First-principles data

Compound & Symmetry & System & Method & Result & measured \\
\hline
B1 VC & - & - & PBE & DOS within ~0.2 eV of EF 0.578 states/eV per atom; Fermi velocity averaged over the Fermi surface 4.577 10⁵ m/s; G_VRH 210.7 GPa; E_VRH 515.0 GPa; C11 645.0 GPa; C12 141.1 GPa & shear modulus = 157 GPa (298 K), Young's modulus = 430 GPa (cubic) \\
HfZr2N3 & P-3m1 & -3% biaxial strain in the (0001) plane & WC & DOS within ~0.2 eV of EF 0.291 states/eV per atom & - \\